Computed values

alpha-Al2O3 (R-3c), P on Al's site, charge -1, C3 symmetry
functional: PBEsol at r2SCAN's lattice
mean separation of the defect's phosphorus atom from 3 neighbouring oxygen atoms: 1.903 angstrom

a-InGaZnO (In:Ga:Zn = 1:1:2), Zn atom (bonded to 3 O and 1 H; to 4 O without the defect; 1.66 Å from the defect) at an O vacancy holding one H (charge -1; as H on metal; the missing O was bonded to 1 In, 1 Ga and 2 Zn; nearest metals In at 2.0 Å, Zn at 2.0 Å, Zn at 2.1 Å, Ga at 2.2 Å and Zn at 3.4 Å)
functional: HSE06 on r2SCAN geometries
remark: such values missed their lab check; a learned potential made the glass; metals trap two of the electrons, and in HSE06 such forms are almost never as stable as charge +1
QCC C_Q for Zn-67: -20.7 MHz

Dy2O3 (dysprosium oxide) (Ia-3), substitutional iron impurity at the dysprosium site, on the 8a site with 6 O neighbours at a mean 2.28 Å
functional: r²SCAN
nearest-neighbour Fe–O distance, charge state -2: 1.95 angstrom
off-center distance of the Fe dopant, charge state -2: 1.01 angstrom

monoclinic HfO2 (P21/c), Nb on Hf's site next to S on O's site, charge -1, spin 1, on the O site with 3 Hf at a mean 2.08 Å, about C1 symmetry, nucleus: S with 1 Nb at 2.34 Å, 3 Hf at 2.37 to 3.06 Å and 1 O at 2.69 Å, part of the defect, 2.34 Å from the atom with the most spin
functional: HSE06
remark: the isotropic part lacks core polarization
isotropic hyperfine parameter a for ³³S: -5.70 MHz
anisotropic ³³S hyperfine parameter b (A∥ = a + 2b): -0.77 MHz

wurtzite GaN (P63mc), B on Ga's site next to Mg on Ga's site, charge 0, C1 symmetry, local vibrational mode: the 9th highest of 9, in a phonon gap
functional: r²SCAN
remark: its lab check passed, but had no case like this
isotopic shift Δν in the harmonic approximation (¹⁰B relative to ¹¹B at the B atom of the defect): 3.4 cm-1

the reaction Rh(cod)(Cp)* → Rh(cyclo[CCH2CH2CHCHCH2CH2CH])(Cp)* + H* on Rh(211) precovered with 1.1 (Cp) per nm², 1.78 nm² cell, cod: 1,5-cyclooctadiene
functional: harmonic transition-state theory on r2SCAN+rVV10//rev-vdW-DF2
remark: the same calculation in rev-vdW-DF2 missed its lab check on clean surfaces' barriers; the slab's lower magnetic state isn't used; may be too fast, as any rise to the separated fragments isn't counted
log₁₀ of the reaction probability per gas-surface collision at 300 °C, without blocking by the layer: 0.0

AlTi2C (P6_3/mmc), interstitial helium, most stable site, He next to 2 Ti and 3 Al, He taken from He gas
functional: r²SCAN
remark: not checked against measurements
dissolution energy neglecting zero-point vibrations: 2.46 eV
solution energy E_sol including zero-point energy: 2.53 eV

La5Cu4As4O4Cl2 (I4/mmm), r2SCAN structure
functional: r2SCAN + SOC
ρλ along the a axis at constant λ: 38.8 ×10⁻¹⁶ Ω m²
resistivity–mean free path product for transport along c, constant-λ approximation: 1.94e+06 ×10⁻¹⁶ Ω m²
resistivity scaling figure of merit ρλ (constant-λ approximation, from orientation-averaged σ): 58.2 ×10⁻¹⁶ Ω m²

reaction Si(SiH3)2(OH)-SiH3 + OH⁻ (Si-Si cleavage, aqueous, Si cluster model), no further explicit waters, etchant at 1 mol/L, associative path
functional: ωB97M-V/SMD//B3LYP-D4
remark: this method missed its lab check; with so few waters the barrier may be far off
largest free energy barrier at 25 °C measured from the reactants or any preceding minimum: 58.1 kJ/mol
log₁₀(k_TST/s⁻¹) per bond (25 °C, [etchant] = 1 M): 2.6

α-cristobalite SiO2(101) with 4.9 single silanols per nm², after adding 4.9 HCl per nm², one impact of a neutral 25 eV Ar atom, incident along the normal, on a line that passes 1.69 Å from H 0.7 Å above the top and 1.79 Å from O at the top, slab at 0 K, depths below the host's highest atom, negative above it
functional: r2SCAN molecular dynamics
remark: one trajectory, not a mean
net potential-energy increase ΔEp after 317.8 fs: 6.22 eV
net potential-energy increase ΔEp after 522.2 fs: 3.43 eV

Ti3SiC2 (titanium silicon carbide) (P6_3/mmc), substitutional zirconium impurity at the titanium site, the lowest of the inequivalent sites
functional: PBEsol on r2SCAN geometries
remark: not checked against measurements
dissolution energy of Zr with elemental bulk Zr and Ti as reference states: 0.41 eV

gas-phase abstraction reaction of SiF4 with GeH3 to give SiF3 and GeH3F
functional: r2SCAN-D4//ωB97X-D3(BJ)
H(products) − H(reactants) at 298 K: 146.9 kJ/mol

a shorted capacitor of polar (Pca21) Hf0.5Zr0.5O2 (001) between Si-ended CoSi2(001) electrodes, 8 cation planes thick, ordered alloy, fluorite-type CoSi2 strained to fit the film, abrupt single-domain model, polarization counted from cubic fluorite, with 1 O added for each outermost cation at its top interface, polarized away from the top interface
functional: LDA on r2SCAN+rVV10 geometries
remark: not checked against measurements; the electrode is strained by up to 5.1%; includes any change in the interface's reconstruction
uncorrected ΔEox (stoichiometric → oxidised interface, vs. O2 at 0 K): -4.64 eV per O added

Eu-doped orthorhombic Pbcn HfO2 with 6.25% of cation sites doped and charge-compensating O vacancies on 1.56% of O sites, stress-free, one quasi-random Hf30Eu2O63 cell
functional: r²SCAN
remark: not checked against measurements; 4f levels left out
computed electronic band gap (counting any defect levels): 3.85 eV

cubic boron nitride, substitutional vanadium impurity at the boron site, net spin 2 μB at charge 0 and 3 μB at charge -1
functional: r²SCAN
remark: this method missed its lab check
transition level ε(0/-) measured from the VBM: 4.89 eV
transition level ε(0/-) measured down from the CBM: 0.11 eV

Ge(100)-p(2×2) (clean, buckled dimers), Cl atom (bonded to Ge of the surface) of the adsorbed product of the step ZrCl4 → ZrCl3* + Cl*, coverage 0.78 per nm²
functional: r2SCAN ΔSCF on r2SCAN+rVV10 geometries
remark: not checked against measurements; the product may have lower forms
Cl 2p3/2 XPS chemical shift referenced to the Cl atom bonded to Zr in the free ZrCl4 molecule: -2.94 eV
Cl 2p3/2 binding-energy shift excluding final-state relaxation, relative to Cl bound to Zr in gaseous ZrCl4: -0.99 eV
Cl 2p3/2 core-level shift minus its initial-state part, relative to Cl bonded to Zr in gas-phase ZrCl4: -1.95 eV

rutile (titanium dioxide), substitutional chromium impurity at the titanium site, charge +1, spin 1/2, about C1 symmetry, nucleus: O with 1 Cr at 1.84 Å and 2 Ti at 2.00 to 2.07 Å, 1.84 Å from the atom with the most spin
functional: HSE06
p-orbital spin population in the atom's PAW sphere: -0.015 electrons

GeH2(OH)2 + H2O → GeH(OH)3 + H2 TS (protolysis, gas phase), singlet path
functional: ωB97X-D3(BJ)
breaking Ge–H bond length: 1.93 angstrom
Mayer bond order for the Ge-H bond being cleaved: 0.46
breaking H–O bond length: 1.17 angstrom
Mayer bond order for the H-O bond being cleaved: 0.48
interatomic distance R(Ge-O) of the incipient bond: 1.96 angstrom
Mayer bond index for the forming Ge-O bond: 0.61

bixbyite yttrium oxide, complex formed by a substitutional zirconium impurity at the yttrium site and a substitutional fluorine impurity at the oxygen site, charge +1, spin 1/2, on the Y site with 6 O at a mean 2.28 Å, about C1 symmetry, nucleus: F with 3 Y at 2.29 to 2.42 Å, part of the defect, 2.81 Å from the atom with the most spin
functional: PBEsol on HSE06 geometries
∫(ρ↑ − ρ↓) dV over the atom's Voronoi cell: 0.024 electrons

4H-SiC (P63mc), As on Si's site next to a vacancy of Si, in its lowest form at each charge
functional: DD-r2SCAN
remark: not checked against measurements
lowest of the three principal elastic dipole components, charge -3, Fermi level pinned to the VBM (positive = lattice dilation): 7.1 eV
middle eigenvalue of the elastic dipole tensor, charge state -3, EF at the valence band maximum (positive for lattice expansion): 7.9 eV
P_max(q = -3, EF = E_VBM), largest eigenvalue of the elastic dipole tensor (positive = expansion): 16.8 eV

Si(110), with one H on each top Si atom, etch step (*Si)(*SiH)2SiH + H2O(g) + H2O(g) → (*SiH)2SiH(OH) + *SiH + H2O(g) (H2O breaking the Si-Si back bond, with a second H2O as the proton's relay), 1.25 nm² cell
functional: HSE06-D3(BJ)//r2SCAN+rVV10 with a ωB97M-V cluster correction
remark: r2SCAN+rVV10 missed its lab check on barriers; a higher saddle may lie on the way; a lower path may exist; the saddle covers only a later part of the step
activation barrier relative to the adsorbed reactants: 1.83 eV
saddle-point energy relative to the separated-reactant asymptote: 1.33 eV

HfC (hafnium carbide) (Fm-3m), substitutional iron impurity at the carbon site, rich limits set by the pure elements or spontaneous vacancies, ignoring other compounds
functional: optB86b-vdW on r2SCAN geometries
remark: not checked against measurements
defect formation energy of dissolved Fe, Hf-rich chemical potentials, bulk Fe reference: 4.34 eV
defect formation energy of dissolved Fe, C-rich chemical potentials, bulk Fe reference: 5.75 eV

tetragonal (P42/nmc) HfO2 with Mg on 6.25% of the cation sites and Ta on 12.5% of the cation sites, stress-free, one quasi-random Hf26Ta4Mg2O64 cell
functional: r²SCAN
remark: the same calculation in r2SCAN+rVV10 missed its lab check; the tetragonal cell is distorted, and is tetragonal only on average
ΔE vs. Pca2_1: 55.7 meV per formula unit

amorphous oxide of Ga and Zn in the atomic ratio 1:5, Zn atom (with a share of the trapped electrons; neighbours O at 2.03, 2.04 and 2.13 Å; nearest metal Zn at 2.61 Å; 2.01 Å from the defect) at an O vacancy holding one H (charge -1; as H on metal; the missing O was bonded to 4 Zn; nearest metals Zn at 1.9 Å, Zn at 2.0 Å, Zn at 2.1 Å, Zn at 2.2 Å and Zn at 3.4 Å)
functional: HSE06 on r2SCAN geometries
remark: such values missed their lab check; a learned potential made the glass; it may ionize in a larger cell; metals trap two of the electrons, and in HSE06 such forms are almost never as stable as charge +1
QCC C_Q for Zn-67: 17.7 MHz
quadrupolar asymmetry parameter ηQ: 0.84

the first transition state in the aqueous cleavage of the Si-N bond of Si(CH3)2(NH2)-NHSiH3 (a cluster model of SiCN) by H2PO4⁻, 3 further explicit waters, etchant at 1 mol/L, associative path; at this point: Si-O forms
functional: ωB97M-V/SMD//B3LYP-D4
Wiberg bond order (WBO) of the silicon–nitrogen bond to the leaving group: 0.85
IAO charge on the central Si atom: 1.59 e
IAO-derived partial atomic charge on the N being displaced: -1.18 e
Wiberg index for the partially formed Si-O bond: 0.11

W2N (ditungsten nitride) (I4_1/amd), freestanding 0.8-nm-diameter nanowire oriented along the [100] direction, 18 atoms per repeat, as W12N6, 300 K, current along the wire, by projection on atomic spheres
functional: r²SCAN
remark: partly reconstructed from the ideal cut
fraction of the ballistic conductance carried by undercoordinated atoms: 55.0 %

P_Mo at the coincidence interface of tetragonal MoSi2(110) with TiN(001), one solute atom per 1.06 nm², matched at 6:12 surface cells, rotated by 1.7°, TiN strained by 2.7% and -3.8%
functional: r²SCAN
remark: this method missed its lab check; an idealized interface, with no sites tried inside the TiN
Rice-Wang embrittlement energy per solute atom, signed negative for embrittlers and positive for cohesion enhancers, solute ending up on the MoSi2 fracture surface: -1.82 eV
ΔW_sep/A, solute on the MoSi2 fracture surface: -0.27 J/m2

step MoO2Cl2* + B* → MoO2Cl* + BCl* on Mo(110) with a preadsorbed B coverage of 23.2 nm⁻², 1.12 nm² cell
functional: harmonic transition-state theory on optB88-vdW//rev-vdW-DF2
remark: the same calculation in rev-vdW-DF2 missed its lab check on clean surfaces' barriers; the barrier may be far too high, as the path may not begin at the reactant's lowest pose; may be too fast, as any rise to the separated fragments isn't counted
log10 of the forward reaction rate per site in s⁻¹ at unit coverages and 200 °C: 0.7
log10 of the forward reaction rate per site in s⁻¹ at unit coverages and 300 °C: 2.7
log10 of the forward reaction rate per site in s⁻¹ at unit coverages and 400 °C: 4.2

Al-substituting Cu at the [001] symmetric tilt Σ5 (210) grain boundary in CsCl-type RuAl, substituting for Al 1.0 Å from the boundary plane, one solute atom per 1.19 nm²
functional: r²SCAN
remark: not checked against measurements
impurity segregation energy with respect to a substitutional lattice site in bulk RuAl (negative if bound): -0.51 eV

GaAs(110) + 4.4 F/nm² (adsorbed on the bare surface), reaction HF(g) → F(surface) + 1/2 H2(g), 1.35 nm² cell
functional: r2SCAN+rVV10
remark: this method missed its lab check on metals; a rebuilt layer, which a real surface needn't reach
average reaction energy from zero to this coverage: -0.72 eV

TiTaN2 (I41/amd), Ga migration by the interstitial mechanism, an ordered alloy
functional: r²SCAN
Bader charge on Ga at the saddle point: 1.01 e
local magnetic moment on Ga in the transition state: 0 Bohr magnetons
transition-state relaxation volume: 23.6 Å³
closest Ga-N contact in the saddle-point configuration: 1.84 angstrom
closest Ga-Ti contact in the saddle-point configuration: 2.21 angstrom

isolated Sn adatom at the A-type step (square microfacet) of Co(0001)
functional: r2SCAN+rVV10
remark: this method missed its lab check on metal adatoms
adatom adsorption energy at the lower step edge, referenced to the isolated atom (negative if bound): -4.802 eV